crystal  symmetry  functional  result
orthorhombic lanthanum dicyanamide  Cmcm  DFT-r2SCAN  mean Bader basin volume (La) 18.5 Å³; mean Bader basin volume (C) 7.3 Å³; mean Bader basin volume (N) 18.8 Å³
rhombohedral BaTlTeBr  R3̄m  r²SCAN+rVV10  mean Bader basin volume (Tl) 37.1 Å³; mean Bader basin volume (Ba) 28.4 Å³; mean Bader basin volume (Te) 51.1 Å³; mean Bader basin volume (Br) 39.4 Å³
Th2Se5  Pbcn  DFT-r2SCAN  mean Bader basin volume (Th) 21.0 Å³; mean Bader basin volume (Se) 26.2 Å³
YAgZn2  Cmcm  DFT-r2SCAN  mean Bader basin volume (Y) 16.4 Å³; mean Bader basin volume (Ag) 22.9 Å³; mean Bader basin volume (Zn) 18.3 Å³
rhombohedral palladium diselenide  R3̄m  r²SCAN+rVV10  mean Bader basin volume (Pd) 15.3 Å³; mean Bader basin volume (Se) 25.3 Å³
hexagonal MnLaGe₃  P6₃/mmc  DFT-r2SCAN  mean Bader basin volume (La) 21.5 Å³; mean Bader basin volume (Mn) 12.8 Å³; mean Bader basin volume (Ge) 22.1 Å³
tetragonal Al₁₀Au₅Gd₂Si₂  I4/mmm  DFT-r2SCAN  mean Bader basin volume (Gd) 18.5 Å³; mean Bader basin volume (Au) 36.1 Å³; mean Bader basin volume (Al) 8.0 Å³; mean Bader basin volume (Si) 26.9 Å³
monoclinic magnesium chloroaluminate  C2/c  r²SCAN+rVV10  mean Bader basin volume (Mg) 5.5 Å³; mean Bader basin volume (Al) 4.6 Å³; mean Bader basin volume (Cl) 32.8 Å³
tetragonal half-doped lanthanum strontium manganite  I4̄2m  r²SCAN+U  mean Bader basin volume (Sr) 14.9 Å³; mean Bader basin volume (La) 17.3 Å³; mean Bader basin volume (Mn) 6.9 Å³; mean Bader basin volume (O) 11.5 Å³
SmCuTeS  Pbca  DFT-r2SCAN  mean Bader basin volume (Sm) 18.4 Å³; mean Bader basin volume (Cu) 14.8 Å³; mean Bader basin volume (Te) 32.8 Å³; mean Bader basin volume (S) 25.0 Å³
rhombohedral TaCu₃Te₃S  R3m  r²SCAN+rVV10  mean Bader basin volume (Cu) 15.5 Å³; mean Bader basin volume (Ta) 15.4 Å³; mean Bader basin volume (Te) 35.5 Å³; mean Bader basin volume (S) 26.6 Å³
Cu10Ge3  P63/m  DFT-r2SCAN  mean Bader basin volume (Cu) 11.6 Å³; mean Bader basin volume (Ge) 15.6 Å³
monoclinic Sr₂Mn₃H₂P₄O₁₆  P2₁/c  r²SCAN+U  mean Bader basin volume (Sr) 17.2 Å³; mean Bader basin volume (Mn) 10.4 Å³; mean Bader basin volume (H) 1.1 Å³; mean Bader basin volume (P) 2.8 Å³; mean Bader basin volume (O) 15.4 Å³
tetragonal HgNa₂O₂  I4/mmm  DFT-r2SCAN  mean Bader basin volume (Na) 8.4 Å³; mean Bader basin volume (Hg) 25.5 Å³; mean Bader basin volume (O) 17.0 Å³
orthorhombic CuRbSe₄  P2₁2₁2₁  r²SCAN+rVV10  mean Bader basin volume (Rb) 26.8 Å³; mean Bader basin volume (Cu) 14.9 Å³; mean Bader basin volume (Se) 29.3 Å³
rhombohedral ScLaBa₃S₆  R3̄c  r²SCAN+rVV10  mean Bader basin volume (Ba) 26.6 Å³; mean Bader basin volume (La) 22.3 Å³; mean Bader basin volume (Sc) 10.0 Å³; mean Bader basin volume (S) 31.3 Å³